Simulation summary

Compound	Space group	Functional	Cell volume per atom [A^3/atom]
Sn5ZnSr	#36	r²SCAN	31.7
ordered InSb0.75As0.25	#215	HSE06+D3	31.8
Zr2GeO6	#2	r²SCAN	10.9
ZnGe(NH3)2(S4)S2	I212121	HSE	28.2